Computed values

Ti3Ru2OsP3 [Amm2], spin-orbit: if heavy | Eliashberg theory (on r2SCAN's linear response, with PBEsol's spin-orbit correction) | Tc (isotropic Migdal–Eliashberg): 17.9 K | r2SCAN superconducting critical temperature from the anisotropic Eliashberg equations with any spin–orbit coupling (SOC) correction applied: 17.4 K | total EPC strength: 1.56 | logarithmic moment ω_log of the Eliashberg spectral function at the r2SCAN level, after any spin-orbit correction: 13.3 meV | Sommerfeld coefficient γ (r2SCAN, SOC-corrected where applicable): 46.83 mJ/(mol K²) | r2SCAN London penetration depth λL in the clean limit, including any SOC correction: 124 nm
Dy6MgSc2HfS14 [P2/m], compare: mixture | RPBE (remark: 4f levels left out) | RPBE equilibrium volume: 21.96 Å3/atom | energy of formation E_f at the RPBE level: -1.847 eV/atom